Simulation summary

Crystal	System	Functional	Length of the developing hydrogen–fluorine bond [Å]	Forming-bond H-F Mayer BO
transition state for the gas-phase protolysis reaction ReF6 + HCOOH → Re(HCOO)F5 + HF	on the doublet potential energy surface	ωB97X-D3(BJ)	0.97	0.84
transition state for the gas-phase protolysis reaction Mo(OH)2F4 + H2O → Mo(OH)3F3 + HF	singlet pathway	ωB97X-D3(BJ)	1.08	0.58